- orthorhombic MgCa4Si2N6 (space group Fddd), V_{Si}, Δμ at the growth limit of lowest defect ΔHf: r2SCAN with HSE06 band edges formation energy at the VBM for charge state +2 1.19 eV, formation energy at the VBM for charge state +1 2.40 eV, formation energy at the VBM for charge state 0 3.98 eV, formation energy at the VBM for charge state -1 5.92 eV, formation energy at the VBM for charge state -2 8.03 eV, formation energy at the VBM for charge state -3 10.22 eV
- monoclinic Pd5Ge(001) surface (space group C2/m), top layer half a layer of Pd, then Pd: r²SCAN surface formation energy 1.6 J m⁻²
- beta-Si3N4, Al_{Si}-C_{N} complex: r²SCAN binding energy Eb ((Al_{Si}–C_{N})^• formed from Al_{Si}^× + C_{N}^•, isolated defects minus complex) -0.11 eV, binding energy Eb ((Al_{Si}–C_{N})^× formed from Al_{Si}′ + C_{N}^•, isolated defects minus complex) 0.35 eV, binding energy Eb ((Al_{Si}–C_{N})′ formed from Al_{Si}′ + C_{N}^×, isolated defects minus complex) -0.47 eV, binding energy Eb ((Al_{Si}–C_{N})′′ formed from Al_{Si}′ + C_{N}′, isolated defects minus complex) -1.37 eV
- tetragonal CuSrSF (space group P4/nmm), vanadium-for-Cu substitution: r2SCAN with HSE06 band edges (remark: further charges may be stable) zero-phonon energy for hole capture at a centre of charge 0 1.80 eV, structural relaxation energy after a defect of charge 0 captures a hole 0.46 eV, mean phonon energy of the q → q + 1 hole-capture transition with q = 0 25 meV, S (Huang–Rhys, lower bound) for h⁺ capture at q = 0 18.3, classical activation energy for non-radiative capture of a hole by the defect with charge 0 0.99 eV, peak photon energy emitted if hole capture by the 0 charge state is radiative 1.35 eV
- Li2FeBr4 (space group Cmmm), (201) surface, ending in Br over Li2FeBr2, from the bulk band edges: r2SCAN+U electron affinity χ 3.2 eV
- La2HfO5 (space group Pnma), (210) surface, ending in 3 O over 2 O: r²SCAN surface formation energy 0.8 J m⁻²
- orthorhombic Ir2WTi3(130) surface (space group Cmmm), top layer 3 Ti, then WIr2: r²SCAN work function 3.9 eV
- wurtzite ZnO, Pt interstitial migration, neutral charge state: HSE (remark: this method missed its lab check) activation energy for migration in the (0 0 1) plane 1.39 eV
- tetragonal GaInZnSe4(110) surface (space group I-4), top layer half a layer of InSe2, then Se: r2SCAN+rVV10 outward shift δz of outer Se atoms with respect to mid-slab -0.02 angstrom, outward shift δz of outer In atoms with respect to mid-slab 0.88 angstrom
- monoclinic NbGaCa2O6(111) surface (space group C2/m), top layer half a layer of O, then half a layer of O and O, from the bulk band edges: HSE electron affinity χ 2.9 eV
- tetragonal Fe2GdSi2(001) surface (space group I4/mmm), top layer half a layer of Gd, then Si: r²SCAN outward shift δz of outer Gd atoms with respect to mid-slab -0.23 angstrom
- monoclinic TiGe2O6(11-1) surface (space group C2/c), top layer O, then Ge, from the bulk band edges: r²SCAN ionization potential (IP) 8.6 eV
- YCuOSe (space group P4/nmm), Zr on Y's site, in the growth that favours it most: r2SCAN with HSE06 band edges midgap formation energy 0.79 eV
- chalcopyrite ZnSiSb2, Si_{Zn}: r2SCAN+rVV10 with HSE06 band edges (remark: further charges may be stable) zero-phonon line energy E_ZPL for capture of an electron by the defect with charge +1 0.64 eV, relaxation energy for electron capture in charge state +1 0.26 eV, photoluminescence peak energy for radiative recombination of a conduction-band electron with the defect in charge state +1 0.38 eV, FWHM at 300 K of the luminescence from electron capture by a centre of charge +1 0.28 eV
- C11H10O3 (space group P21), N on O's site, site 2a at 0.21 1.0 0.91: r2SCAN+rVV10 with HSE06 band edges charge-state transition level (-1/0) referenced to the VBM 1.65 eV, charge-state transition level (-1/0) under the CBM 1.00 eV
- tetragonal WCuBa2O6(001) surface (space group I4/mmm), top layer half a layer of Ba, then O: r²SCAN depth of empty surface states below the conduction band minimum 0.16 eV, azimuthally averaged tensile surface stress 1.1 N/m
- Na3As-type Li3P, H_{i}: r2SCAN with HSE06 band edges (remark: further charges may be stable) charge-state transition level (-1/+1) referenced to the VBM 0.88 eV, charge-state transition level (-1/+1) under the CBM 0.43 eV
- hexagonal In2BaP2(0001) surface (space group P63/mmc), top layer half a layer of Ba, then P: r2SCAN+rVV10 (remark: The ionisation energy lies outside the usual range, so it may be wrong) outward shift δz of outer Ba atoms with respect to mid-slab -0.43 angstrom
- monoclinic YSb3O9 (space group P21/m): r²SCAN volume 12 Å³ per atom
- monoclinic PtPdSe4 (space group P2/m): r2SCAN+rVV10 volume 20 Å³ per atom
- tetragonal IrSrGe (space group P4/nmm): r2SCAN+rVV10 volume 24 Å³ per atom
- diamond-cubic Si, Si-vacancy-assisted migration of Si-site O, 2- charge state: r²SCAN (remark: In HSE06 the form with 2 unpaired electrons is 0.09 eV lower, and its own barrier is 1.96 eV; this method missed its lab check) Em (3D) 1.68 eV
- monoclinic TaMnCa2O6(010) surface (space group P21/m), top layer Ca2O2, then 2 O, from the bulk band edges: r2SCAN+U electron affinity χ 2.4 eV
- orthorhombic Rb4P21I(010) surface (space group Cmcm), top layer half a layer of Rb, then P: r2SCAN+rVV10 outward shift δz of outer Rb atoms with respect to mid-slab -0.35 angstrom